PbSnPoTe (space group R3m, no. 160), temperature: 300, bands: hse06, doping: 20 by Boltzmann transport in two models of scattering (r2SCAN's bands fitted to HSE06's, with spin-orbit coupling) -> two-signed Seebeck coefficient S (T = 300 K) 0.0 μV K⁻¹
ordered HfTe0.75Se1.25 (space group R3m, no. 160) by Boltzmann transport in two models of scattering (r2SCAN's bands fitted to HSE06's, with spin-orbit coupling) -> two-signed Seebeck coefficient S (T = 300 K) 0.0 μV K⁻¹
ordered ScSe0.5S0.5 (space group R3m, no. 160) by Boltzmann transport in two models of scattering (r2SCAN's bands fitted to HSE06's, with spin-orbit coupling) -> two-signed Seebeck coefficient S (T = 300 K) -3 μV K⁻¹
Cu2ZnGeTe4 (space group I-42m), temperature: 300, bands: hse06, doping: 20 by Boltzmann transport in two models of scattering (r2SCAN's bands fitted to HSE06's, with spin-orbit coupling) -> two-signed Seebeck coefficient S (T = 300 K) -63 μV K⁻¹